Formula  Space group  System  Functional  Calculated VBM–CBM gap [eV]
TiCoSn (11-20)  P63/mmc  film thickness 8.8 Å  PBEsol  0.00
ScZrIn  -  (100)-oriented slab, ca. 8 Å thick  HISS+SOC  0.00